crystal & symmetry & functional & result \\
\hline
NaCo2(SO3)2(OH)·H2O & P-1 & r²SCAN+U+rVV10 & number of 3d electrons per cobalt atom in filled states 7.2; normalized first moment of the occupied Co 3d projected density of states about the VBM -2.51 eV; number of 1s electrons per hydrogen atom in filled states 0.3; normalized first moment of the occupied H 1s projected density of states about the VBM -7.75 eV; number of 3p electrons per sulfur atom in filled states 2.1; normalized first moment of the occupied S 3p projected density of states about the VBM -5.63 eV \\
SrIr2Ge2 & I4/mmm & r²SCAN & number of 5d electrons per iridium atom in filled states 8.2; occupied Ir 5d band center relative to the Fermi level -3.23 eV; number of 4s electrons per germanium atom in filled states 1.5; occupied Ge 4s band center relative to the Fermi level -9.46 eV; number of 4p electrons per germanium atom in filled states 3.0; occupied Ge 4p band center relative to the Fermi level -4.05 eV \\
Ta3AlC2 & P63/mmc & r²SCAN & number of 5d electrons per tantalum atom in filled states 3.9; occupied Ta 5d band center relative to the Fermi level -3.99 eV; number of 3p electrons per aluminum atom in filled states 2.2; occupied Al 3p band center relative to the Fermi level -3.57 eV; number of 2p electrons per carbon atom in filled states 3.3; occupied C 2p band center relative to the Fermi level -5.14 eV \\
SrMn₂V₂O₈ & I4₁cd, tetragonal & r²SCAN+U & number of 3d electrons per manganese atom in filled states 5.1; normalized first moment of the occupied Mn 3d projected density of states about the VBM -2.42 eV; number of 3d electrons per vanadium atom in filled states 2.9; normalized first moment of the occupied V 3d projected density of states about the VBM -4.41 eV; number of 2p electrons per oxygen atom in filled states 5.0; normalized first moment of the occupied O 2p projected density of states about the VBM -3.60 eV \\
Y4CuBi & P21/m & r²SCAN & number of 4d electrons per yttrium atom in filled states 2.1; occupied Y 4d band center relative to the Fermi level -1.46 eV; number of 3d electrons per copper atom in filled states 9.6; occupied Cu 3d band center relative to the Fermi level -3.43 eV; number of 6s electrons per bismuth atom in filled states 1.6; occupied Bi 6s band center relative to the Fermi level -11.31 eV \\
Rb₂PdBr₄Cl₂ & I4/mmm, tetragonal & r²SCAN+rVV10 & number of 3p electrons per chlorine atom in filled states 5.5; normalized first moment of the occupied Cl 3p projected density of states about the VBM -2.11 eV \\
HfZrNbAu & P4mm, tetragonal & r²SCAN & number of 5d electrons per hafnium atom in filled states 3.0; occupied Hf 5d band center relative to the Fermi level -1.87 eV; number of 4d electrons per zirconium atom in filled states 3.1; occupied Zr 4d band center relative to the Fermi level -1.69 eV; number of 4d electrons per niobium atom in filled states 4.4; occupied Nb 4d band center relative to the Fermi level -1.35 eV \\
V₃RuRh₄ & Amm2, orthorhombic & r²SCAN & number of 3d electrons per vanadium atom in filled states 3.8; occupied V 3d band center relative to the Fermi level -2.00 eV; number of 4d electrons per ruthenium atom in filled states 7.3; occupied Ru 4d band center relative to the Fermi level -2.86 eV; number of 4d electrons per rhodium atom in filled states 8.2; occupied Rh 4d band center relative to the Fermi level -3.19 eV \\
C₁₂H₁₂N₂O₄ & Cc, monoclinic & r²SCAN+rVV10 & number of 2p electrons per carbon atom in filled states 2.6; normalized first moment of the occupied C 2p projected density of states about the VBM -4.87 eV; number of 1s electrons per hydrogen atom in filled states 0.6; normalized first moment of the occupied H 1s projected density of states about the VBM -5.76 eV; number of 2p electrons per oxygen atom in filled states 4.7; normalized first moment of the occupied O 2p projected density of states about the VBM -3.30 eV \\
Ba₆S₂I₃Br & C2/m, monoclinic & r²SCAN+rVV10 & number of 5p electrons per barium atom in filled states 6.0; occupied Ba 5p band center relative to the Fermi level -14.94 eV; number of 3p electrons per sulfur atom in filled states 5.4; occupied S 3p band center relative to the Fermi level -4.11 eV; number of 5p electrons per iodine atom in filled states 5.7; occupied I 5p band center relative to the Fermi level -5.59 eV \\
Sc₄GeSbTe₂ & P2/m, monoclinic & r²SCAN & number of 5s electrons per antimony atom in filled states 1.6; occupied Sb 5s band center relative to the Fermi level -10.00 eV; number of 5p electrons per antimony atom in filled states 4.0; occupied Sb 5p band center relative to the Fermi level -3.01 eV; number of 5s electrons per tellurium atom in filled states 1.7; occupied Te 5s band center relative to the Fermi level -12.37 eV \\
Y₅Ir₃ & P6₃/mcm, hexagonal & r²SCAN & number of 4d electrons per yttrium atom in filled states 2.0; occupied Y 4d band center relative to the Fermi level -2.44 eV; number of 5d electrons per iridium atom in filled states 8.2; occupied Ir 5d band center relative to the Fermi level -2.61 eV \\
InSn₄Te₅ & R3̄m, rhombohedral & r²SCAN+rVV10 & number of 5s electrons per tellurium atom in filled states 1.8; occupied Te 5s band center relative to the Fermi level -11.52 eV; number of 5p electrons per tellurium atom in filled states 4.3; occupied Te 5p band center relative to the Fermi level -3.06 eV \\
Sr₄Pd₃Pt & Pmm2, orthorhombic & r²SCAN & number of 4d electrons per palladium atom in filled states 9.7; occupied Pd 4d band center relative to the Fermi level -2.29 eV; number of 5d electrons per platinum atom in filled states 9.5; occupied Pt 5d band center relative to the Fermi level -2.29 eV \\
Ag₂PoS₃ & Cc, monoclinic & r²SCAN & number of 4d electrons per silver atom in filled states 9.8; normalized first moment of the occupied Ag 4d projected density of states about the VBM -3.15 eV; number of 6p electrons per polonium atom in filled states 3.0; number of 3p electrons per sulfur atom in filled states 4.8; normalized first moment of the occupied S 3p projected density of states about the VBM -2.95 eV \\
TlLuS2 & P63/mmc & r²SCAN+rVV10 & number of 6s electrons per thallium atom in filled states 1.9; normalized first moment of the occupied Tl 6s projected density of states about the VBM -4.71 eV; number of 6p electrons per thallium atom in filled states 0.9; number of 5d electrons per lutetium atom in filled states 1.9; number of 4f electrons per lutetium atom in filled states 14; normalized first moment of the occupied Lu 4f projected density of states about the VBM -4.51 eV \\
YRuGa & Pnma, orthorhombic & r²SCAN & number of 4p electrons per gallium atom in filled states 2.1; occupied Ga 4p band center relative to the Fermi level -2.67 eV \\
Sr12Co10O27 & P1 & r²SCAN+U & number of 3d electrons per cobalt atom in filled states 7.1; normalized first moment of the occupied Co 3d projected density of states about the VBM -2.96 eV; number of 2p electrons per oxygen atom in filled states 5.1; normalized first moment of the occupied O 2p projected density of states about the VBM -2.79 eV \\
AuZnGa & F-43m & r²SCAN & number of 5d electrons per gold atom in filled states 9.6; occupied Au 5d band center relative to the Fermi level -5.47 eV; number of 3d electrons per zinc atom in filled states 10; occupied Zn 3d band center relative to the Fermi level -7.50 eV; number of 4s electrons per gallium atom in filled states 1.5; occupied Ga 4s band center relative to the Fermi level -6.24 eV \\
K₃CrS₃ & C2/m, monoclinic & r²SCAN+rVV10 & number of 3p electrons per potassium atom in filled states 6.0; normalized first moment of the occupied K 3p projected density of states about the VBM -14.29 eV; number of 3d electrons per chromium atom in filled states 4.8; normalized first moment of the occupied Cr 3d projected density of states about the VBM -2.50 eV; number of 3p electrons per sulfur atom in filled states 5.1; normalized first moment of the occupied S 3p projected density of states about the VBM -2.72 eV \\
C₁₇H₁₅ClN₂O₅ & P1̄, triclinic & r²SCAN+rVV10 & number of 2p electrons per nitrogen atom in filled states 2.6; normalized first moment of the occupied N 2p projected density of states about the VBM -5.53 eV; number of 3p electrons per chlorine atom in filled states 5.1; normalized first moment of the occupied Cl 3p projected density of states about the VBM -3.46 eV \\
CaPd₇Bi₂ & I4/mmm, tetragonal & r²SCAN & number of 4d electrons per palladium atom in filled states 9.4; occupied Pd 4d band center relative to the Fermi level -2.69 eV; number of 6s electrons per bismuth atom in filled states 1.7; occupied Bi 6s band center relative to the Fermi level -11.49 eV; number of 6p electrons per bismuth atom in filled states 3.1; occupied Bi 6p band center relative to the Fermi level -3.75 eV \\
Sc₆GaSi₂ & Immm, orthorhombic & r²SCAN & number of 3d electrons per scandium atom in filled states 1.9; occupied Sc 3d band center relative to the Fermi level -1.44 eV; number of 4s electrons per gallium atom in filled states 1.3; occupied Ga 4s band center relative to the Fermi level -6.41 eV; number of 4p electrons per gallium atom in filled states 2.8; occupied Ga 4p band center relative to the Fermi level -2.05 eV \\
V₂MoSn & P4/mmm, tetragonal & r²SCAN & number of 5p electrons per tin atom in filled states 3.0; occupied Sn 5p band center relative to the Fermi level -3.90 eV \\